Calculated properties

crystal  symmetry  system  method  remark  result
tantalum  Im$\bar{3}$m  unsupported Ø 0.75 nm nanowire with [111] axial orientation, made, 7-atom repeat unit, axial transport at 300 K  PBEsol + non-self-consistent spin-orbit coupling on rescaled r²SCAN geometries  not checked against measurements; functionals differ widely on its moments  conductance in the ballistic limit 8.73 G₀; area-specific ballistic conductance G$_{bal}$/A 1.55 ×10¹⁵ S/m²; (G$_{bal}$/A)/(G$_{bal}$/A)_bulk 0.856; σ/σ$_{bulk}$ (same constant τ) 0.515
attack by the O atom of aqueous NH$_2$OH on Ga$_2$O$_3$ (modeled by the Ga(OH)$_2$(H$_2$O)-OGa(OH)$_2$(H$_2$O) cluster) with rupture of the Ga–O bond  -  3 extra explicit H2O, [etchant] = 1 M, incoming ligand coordinates to the metal first  r²SCAN-D4/SMD//B3LYP-D4  this method missed its lab check; the change with temperature is unreliable; the metal has fewer neighbors than in many solids, so may react far more easily than its film; the metal may hold too few waters; ωB97M-V's barriers on metals are below measured ones; forms with a further bridge, which can be much lower, were left out  log10 of the pseudo-first-order Eyring rate constant per bond in s⁻¹ at 80 °C and 1 mol/L etchant 8.7
polar Pca2₁ Hf$_{0.5}$Zr$_{0.5}$O$_2$ containing Sc on 18.8% of cation sites together with compensating O-site vacancies on 4.69% of O sites  -  zero external stress, one Hf$_{13}$Zr$_{13}$Sc$_6$O$_{61}$ SQS supercell, one domain, index 1 for the long axis and 3 for the polar axis, pointing along P relative to fluorite  r2SCAN  not checked against measurements; the polar phase is strongly distorted; a more distorted form of the stress-free polar phase is lower; functionals disagree widely  e$_{33}$ 0.43 C/m²
dissociative electron attachment to gas-phase BF(NH$_2$)$_2$ yielding F⁻ and B(NH$_2$)$_2$  -  -  PBE0-D3(BJ)//ωB97X-D3(BJ)  not checked against measurements  thermodynamic energy threshold E$_{thr}$ at 0 K 3.79 eV
a-SiO$_2$ with a surface OH coverage of 4.1 per nm²  -  trimethylaluminium adsorbed on a full inhibitor layer of bis(dimethylamino)dimethylsilane (bound by SiMe2(NMe2)2 + H* → SiC4H12N* + C2H7N; 2.1 per nm²), less one molecule per cell,, 1.45 nm² periodic slab model  r²SCAN+rVV10  not checked against measurements; one patch of a glass that a learned potential made; the reference layer relaxed to a lower form; the slab has a lower form  molecular adsorption energy, E(surface + molecule) − E(surface) − E(molecule) -1.19 eV
amorphous In-Ga-Zn oxide (In:Ga:Zn = 3:2:1)  -  O atom (bonded to 3 In and 1 Ga; 3.24 Å from the defect) at an O vacancy holding one H (charge -1; as H on metal; the missing O was bonded to 3 In and 1 Ga; nearest metals Ga at 1.6 Å, In at 1.7 Å, In at 2.3 Å, In at 2.5 Å and Ga at 3.7 Å)  r2SCAN  such values missed their lab check; a learned potential made the glass; it may ionize in a larger cell; metals trap two of the electrons, and in HSE06 such forms are almost never as stable as charge +1  oxygen-17 quadrupolar coupling C_Q -2.08 MHz; asymmetry parameter of the nuclear quadrupole interaction 0.87
clean TiN(100) surface  -  reaction Ru(tmm)(CO)3 → Ru(tmm)(CO)2* + CO* (Ru(tmm)(CO)3 = tricarbonyl(trimethylenemethane)ruthenium) at a full inhibitor layer of ethanol (bound by EtOH → C2H5O* + ½ H2; 6.7 per nm²), supercell area 1.78 nm², p$_{gas}$ = 10 Pa  transition-state theory on rev-vdW-DF2//r²SCAN+rVV10  not checked against measurements; its electronic state is in doubt; with estimated vibrations  Arrhenius E$_a$ of the reaction from the adsorbed state at 250 °C 2.43 eV; log10 of the rate constant from the adsorbed state in s⁻¹ at 250 °C -12.1; log10(r$_{fwd}$ / s⁻¹) per site at 250 °C, reverse reaction neglected -23.2
F2 adsorbed on hydroxylated anatase TiO2(001), with 4.7 terminal OH per nm²  -  coverage 0.78 per nm², intact  HSE06-D3//r²SCAN+rVV10  not checked against measurements; the real surface's reconstruction is left out; at best metastable, as a reacted form is lower in r2SCAN+rVV10  adsorption energy (negative if bound) 0.05 eV
decomposition of surface-bound CHC(CH)NCH to surface-bound CHCCH and HCN on silicon-terminated CoSi$_2$(111)  -  -  harmonic transition-state theory on r²SCAN+rVV10//rev-vdW-DF2  the same calculation in rev-vdW-DF2 missed its lab check on barriers  log10 k$_{fwd}$ (s⁻¹) at 200 °C 5.0; log10 k$_{fwd}$ (s⁻¹) at 300 °C 6.4; log10 k$_{fwd}$ (s⁻¹) at 400 °C 7.4; log₁₀(k_−1/s⁻¹), reverse step, per site with θ = 1 for each reacting adsorbate, T = 300 °C 5.2
Cu(111) (clean surface)  -  reaction C4H10N* + H2 → BuNH2 + H* at a full inhibitor layer of butylamine (bound by BuNH2 → C4H10N* + ½ H2; 6.1 per nm²), supercell area 1.48 nm², p$_{gas}$ = 10 Pa  transition-state theory on optB88-vdW//r²SCAN+rVV10  r2SCAN+rVV10 missed its lab check on layers' densities and losses; a higher saddle may lie on the way; an unconfirmed saddle; the saddle may be that of another motion; with estimated vibrations  log10 of the backward rate constant (s⁻¹) at 250 °C 2.4; log10 of the reactive sticking coefficient at 250 °C -9.6
monoclinic hafnium oxide  -  P$_{O}$ defect, O site type: 3 × Hf at mean 2.08 Å, spin polarization 0 μB at q = +1 and 1 μB at q = 0  HSE06  it has rearranged away from the named sites; one charge is never the lowest (negative U)  donor level (0/+1) above E$_v$ 3.72 eV; donor level (0/+1) below E$_c$ 2.00 eV
elementary reaction Rh(acac)3(ads) → Rh(acac)2(ads) + acac(ads) on the Rh(211) surface  -  acac: acetylacetonate  RPBE//rev-vdW-DF2  DFT didn't follow the whole path  intrinsic activation energy of the surface step, from the adsorbed reactant 2.02 eV; apparent activation energy relative to the gas-phase reactant 2.05 eV
amorphous InGaZnO$_4$ quenched at 3 K/ps  -  In atom (bonded to 6 O at 2.10 to 2.52 Å), quenched sample no. 4, free of defects  HSE06 on r²SCAN geometries  such values missed their lab check, which had only other elements; a learned potential made the glass  C_Q (e²qQ/h) of ¹¹⁵In 244 MHz
polar Pca2₁ HfO$_2$ containing Er on 12.5% of cation sites together with compensating O-site vacancies on 3.12% of O sites  -  zero external stress, one Hf$_{28}$Er$_4$O$_{62}$ SQS supercell, one domain, index 1 for the long axis and 3 for the polar axis, pointing along P relative to fluorite  HSE06  not checked against measurements  C$_{44}$ 80 GPa; C$_{55}$ 60 GPa; C$_{66}$ 103 GPa
Cu_Mo defect in a free-standing 2H-MoS$_2$ monolayer  -  -  r²SCAN+rVV10  a lower bound, as the guest's own compounds aren't counted; not checked against measurements  neutral defect formation energy (Mo-rich, Cu from fcc Cu) 6.02 eV; neutral defect formation energy (S-rich, Cu from fcc Cu) 3.24 eV
amorphous oxide with a metal composition of In:Ga:Zn = 2:1:3  -  O atom (bonded to 2 In and 2 Zn; 2.93 Å from the defect) at an O vacancy (charge 0; the missing O was bonded to 1 In, 1 Ga and 2 Zn; nearest metals Ga at 1.7 Å, In at 1.9 Å, Zn at 2.0 Å, Zn at 2.6 Å and Ga at 2.8 Å)  HSE06 on r²SCAN geometries  such values missed their lab check; a learned potential made the glass; it may ionize in a larger cell; the sign means little, as η is near 1  oxygen-17 quadrupolar coupling C_Q -3.13 MHz
bare Ru(0001) slab  -  O atom (in C6H5CoO; bonded to C, and to Ru of the surface) of reacted CoCp(CO)2 (split into C6H5CoO (on Ru) and CO (on Ru)), coverage = 0.99/nm2  PBEsol ΔSCF on r²SCAN+rVV10 geometries  its lab check passed, but had no case like this; other products may be lower  BE(O 1s) relative to the Fermi edge with single-line experimental calibration 531.03 eV
β-silicon nitride  -  P$_{Si}$ defect, spin state with total moment 0 μB for defect charge +1 and 1 μB for defect charge 0  HSE06  one charge is never the lowest (negative U); such energies were too low in their lab check  Franck-Condon photoionization energy for electron release from charge 0 3.00 eV; photon energy of vertical emission on hole capture at charge 0, if radiative 2.76 eV
splitting of adsorbed MoCl into molybdenum and chlorine adatoms on the (110) face of molybdenum already covered with 23.2 boron atoms per square nanometer  -  periodic surface cell of 1.12 square nanometres  optB88-vdW//rev-vdW-DF2  the same calculation in rev-vdW-DF2 missed its lab check on clean surfaces' barriers  intrinsic activation energy of the surface step, from the adsorbed reactant 1.90 eV; reverse reaction barrier with respect to separately adsorbed products 0.46 eV; change in transition-state energy from the clean surface, with both energies relative to the gas -0.31 eV
the reaction Co(PF2)(PF3)2* → Co(PF3)2* + PF2* on Al/Co-terminated CoAl(110)  -  -  optB88-vdW//rev-vdW-DF2  the same calculation in rev-vdW-DF2 missed its lab check; the program warned about an electronic state; no saddle, as the path falls straight to the products  peak energy of the proposed reaction pathway with respect to the adsorbed reactant 0.51 eV
W(110) (clean surface)  -  reaction nPrCOOH → C4H7O* + O* + H* (in which further bonds part too; nPrCOOH = butanoic acid), supercell area 1.13 nm², p$_{gas}$ = 10 Pa  transition-state theory on rev-vdW-DF2//r²SCAN+rVV10  this method missed its lab check on sticking probabilities; other bonds change too; with estimated vibrations  log10 of the backward rate constant (s⁻¹) at 250 °C -18.0
gaseous Mo(C2H4)  -  name: (ethylene)molybdenum  binary-encounter-Bethe (BEB) theory on Hartree-Fock orbitals with an ωB97M-V threshold  not checked against measurements; Hartree-Fock's electronic state may differ from DFT's  σ$_{ion}$ (total, electron impact, 8 eV) 0.265 Å²; σ$_{ion}$ (total, electron impact, 10 eV) 1.07 Å²; σ$_{ion}$ (total, electron impact, 12 eV) 2.27 Å²; σ$_{ion}$ (total, electron impact, 15 eV) 4.04 Å²; σ$_{ion}$ (total, electron impact, 20 eV) 6.69 Å²; σ$_{ion}$ (total, electron impact, 30 eV) 9.91 Å²
P21/c monoclinic phase of Hf$_{0.5}$Zr$_{0.5}$O$_2$ with Al dopants at 18.8% of cation sites and charge-neutralizing O vacancies at 4.69% of sites  -  fully relaxed, single Hf$_{13}$Zr$_{13}$Al$_6$O$_{61}$ SQS  PBEsol  not checked against measurements  computed band gap (counting any defect levels) 3.81 eV
first transition state of In-Sb bond breaking in the aqueous etching of InSb by H$_3$PO$_4$ (modeled with the In(OH)$_2$(H$_2$O)-SbH$_2$ cluster)  -  3 further explicit waters, etchant at 1 mol/L, a path on which the metal first binds the new group; at this point: In-O forms  B3LYP-D4/C-PCM  -  In(central)–Sb(leaving) bond length 2.789 Å; magnitude of the imaginary vibrational frequency 83 cm-1; length of the forming In–O bond 2.798 Å; ∠(forming bond, bond to LG) 170 degrees